First-principles data

When NbV₃Au₄ (I4/mmm, #139) is calculated with hybrid DFT (HSE06) (remark: doubtful: the cells may be in different spin or electronic states, so their differences needn't come from the stated change), the energy relative to the composition-weighted average of NbAu and VAu in their P4/mmm forms is -246.5 meV/atom. We ran DFT (r2SCAN) on Nb₃VAu₄ (I4/mmm, #139) (remark: doubtful: the cells may be in different spin or electronic states, so their differences needn't come from the stated change) and found that its energy relative to the composition-weighted average of NbAu and VAu in their P4/mmm forms is -17.02 meV/atom.